Computed values

At the r²SCAN level, a neutral O vacancy in Zn2SiO4 (space group R-3) (site 18f at 0.0 0.32 0.75, O-rich) shows an unrelaxed E_form of 5.79 eV and a net magnetic moment change Δμ of 0.0 Bohr magnetons. According to r²SCAN, the neutral Ge vacancy in AuGeLa (space group No. 186) (at the Ge-rich extreme) has an unrelaxed E_form of 2.51 eV. According to r²SCAN, the neutral La vacancy in GeLaTi (space group No. 129) (at the La-rich extreme) has an unrelaxed E_form of 3.02 eV and a net magnetic moment change Δμ of 1.8 Bohr magnetons. At the r²SCAN level, a neutral F vacancy in BaCu(CO3)F2 (space group Pbcm) (F-rich) shows an unrelaxed E_form of 4.47 eV and a net magnetic moment change Δμ of -1 Bohr magnetons. At the r²SCAN level, a neutral Al vacancy in Ga2Al4O9 (space group P-3c1) (site 4d at 1/3 2/3 0.31, Al-rich) shows an unrelaxed E_form of 14.23 eV and a net magnetic moment change Δμ of 3 Bohr magnetons. At the r²SCAN level, the neutral O vacancy in InO₁₄P₄Sb (space group No. 33) (4a site (0.24, 0.33, 0.5), O-rich conditions) shows an unrelaxed E_form of 4.78 eV and a net magnetic moment change Δμ of 0.0 Bohr magnetons. According to r²SCAN, the neutral O vacancy in ordered Ba₀.₅Ca₀.₅Ga₂O₄ (space group No. 44) (O-rich growth conditions, 4c site at fractional coordinates (0.19, 0, 0.56)) has an unrelaxed E_form of 4.82 eV and a net magnetic moment change Δμ of 0.0 Bohr magnetons. At the r²SCAN level, the neutral O vacancy in hexagonal lanthanum oxysulfide (at the O-rich extreme) shows an unrelaxed E_form of 6.89 eV and a net magnetic moment change Δμ of 0.0 Bohr magnetons. According to r²SCAN, a neutral Mg vacancy in C14 YMg2 (space group P63/mmc) (site 6h at 0.83 0.66 0.25, Mg-rich) has an unrelaxed E_form of 1.56 eV. At the r²SCAN level, the neutral S vacancy in hexagonal cobalt(II) sulfide (at the S-rich extreme) shows an unrelaxed E_form of 2.00 eV and a net magnetic moment change Δμ of 0.0 Bohr magnetons. According to r2SCAN+rVV10, a neutral As vacancy in BaPtAs (space group P213) (As-rich) has an unrelaxed E_form of 3.55 eV and a net magnetic moment change Δμ of 0.0 Bohr magnetons. According to r2SCAN+rVV10, the neutral In vacancy in ordered InAs₀.₂₅P₀.₇₅ (space group No. 215) (at the In-rich extreme) has an unrelaxed E_form of 4.79 eV.